Compound & Space group & Case & Theory & Remark & Surface energy [J/m²] \\
\hline
Zn5SSe2Te2 & R3m & (11-20) surface, 4.1 Å film & PBEsol & - & 0.27 \\
Cd$_2$SeTe & P4/nmm & (100) face, t$_{film}$ = 6.3 Å & WC & doubtful: it includes the strain energy of another functional's geometry & 0.65 \\
CaZrCo4Si4 & C2/m & (010) surface, 5.7 Å film & PBEsol & - & 2.39 \\
vacancy-ordered double perovskite cesium hexachlorotungstate(IV) & - & (110) face, t$_{film}$ = 14.3 Å & PBEsol & - & 0.11 \\
wurtzite mercury(II) telluride & P6$_3$mc & (10$\bar{1}$0) face, t$_{film}$ = 8.0 Å & PBE & - & 0.09 \\
CoNiCu & Imm2 & (010) face, t$_{film}$ = 8.8 Å & MACE-MPA-0 (machine-learned potential) & - & 2.07 \\
SrZn$_2$AsSb & P3m1 & (11$\bar{2}$0) face, t$_{film}$ = 8.7 Å & r2SCAN & doubtful: it includes the strain energy of another functional's geometry & 0.51 \\
Co$_2$Ni$_3$Cu$_2$ & R3m & (11$\bar{2}$0) face, t$_{film}$ = 5.0 Å & PBE & - & 2.12 \\
RhCo$_2$ & Immm & (010) face, t$_{film}$ = 7.2 Å & LDA & doubtful: it includes the strain energy of another functional's geometry & 2.95 \\
C54 titanium disilicide & Fddd & (010) face, t$_{film}$ = 8.3 Å & PET-MAD-S 1.6 (machine-learned potential) & - & 2.04 \\
Cs$_4$PdNiSb$_4$ & C2/m & (010) face, t$_{film}$ = 7.6 Å & PBE & doubtful: it includes the strain energy of another functional's geometry & 0.11 \\
GdN & Fm-3m & (110) surface, 8.7 Å film & PBEsol & - & 2.15 \\
MgZnO$_2$ & R$\bar{3}$m & (10$\bar{1}$0) face, t$_{film}$ = 5.3 Å & LDA & doubtful: it includes the strain energy of another functional's geometry & 2.28 \\
CeAgSb2 & P4/nmm & (100) surface, 8.7 Å film & PET-OMat-S (machine-learned potential) & - & 0.81 \\
FeCu & P4/mmm & (110) surface, 7.0 Å film & EAM (force field) & - & 1.53 \\
WMo4 & Fmmm & (010) surface, 4.4 Å film & MACE-MPA-0 (machine-learned potential) & - & 2.64 \\
TiVSi$_4$ & Amm2 & (010) face, t$_{film}$ = 5.2 Å & BLYP & doubtful: it includes the strain energy of another functional's geometry & 1.33 \\
ZrTiW$_2$N$_2$ & Amm2 & (010) face, t$_{film}$ = 10.6 Å & PET-MAD-S 1.6 (machine-learned potential) & doubtful: the cells may differ in a second way, such as a distortion that only some of them made, so their differences needn't come from the stated change & 2.64 \\
LaCuAl$_3$ & I4mm & (100) face, t$_{film}$ = 8.6 Å & PBE+D3(BJ) & doubtful: it includes the strain energy of another functional's geometry & 1.64 \\
MnWSi$_2$ & Amm2 & (010) face, t$_{film}$ = 9.0 Å & PBEsol & doubtful & 2.86 \\
galena (PbS) & Fm-3m & (001) surface, 9.0 Å film & PBEsol & doubtful: it includes the strain energy of another functional's geometry & 0.31 \\
GaB$_2$As$_3$ & Imm2 & (100) face, t$_{film}$ = 7.2 Å & PET-MAD-S 1.6+D3(BJ) (machine-learned potential) & - & 1.16 \\
CoCu & C2/m & (100) surface, 8.1 Å film & PBEsol & - & 2.04 \\
sinoite (disilicon dinitride oxide) & - & (110) face, t$_{film}$ = 14.1 Å & PBEsol & - & 1.93 \\